| Crystal | System | Functional | Remark | Energy of the transition state less that on the clean surface, both relative to the gas [eV] |
|---|---|---|---|---|
| reaction Me-amd* → CH3NC(CH3)NCH2* + H* on Ru(10-15) precovered with 23.6 B per nm² | 1.35 nm² cell, Me-amd: N,N'-dimethylacetamidinate | optB88-vdW//rev-vdW-DF2 | the same calculation in rev-vdW-DF2 missed its lab check on clean surfaces' barriers; the barrier may be far too high, as the path may not begin at the reactant's lowest pose; the surface itself rearranges; the search may have missed a lower arrangement of the layer; the barrier may be too low, as DFT didn't follow the whole path | -0.12 |
| the reaction Mo(PhEt)2* → Mo(cyclo[C(CHCH3)CHCHCHCHCH])(PhEt)* + H* on Mo(321) precovered with 9.0 NH per nm² | 1.67 nm² cell, PhEt: ethylbenzene | rev-vdW-DF2 | this method missed its lab check on clean surfaces' barriers; the layer rearranges into a higher form than its reference, and a lower one may exist; the search may have missed a lower arrangement of the layer; it binds differently on the clean surface | 6.03 |
| elementary step N2H4* → NH2NH* + H* on Rh(111) precovered with 1.3 cyclopentadienyl groups per nm² | A = 1.57 nm² | rev-vdW-DF2 | this method missed its lab check on clean surfaces' barriers; the clean surface's cell may differ in width | 0.17 |